First-principles data

Task: estimate the r2SCAN+rVV10 result for a free-standing (111) film of 5 cation layers cut from cubic (Fm-3m) ZrO2 (with 2 × (O replaced by NH) on each face per 45 Å² cell) (remark: not checked against measurements; the film left that phase as it relaxed, and what it became depends on the search).
Answer: average bond length d_avg in cation layer 1 from the surface (mean of both sides of the slab) 2.192 angstrom, average bond length d_avg in cation layer 2 from the surface (mean of both sides of the slab) 2.165 angstrom and average bond length d_avg in cation layer 3 from the surface (mean of both sides of the slab) 2.165 angstrom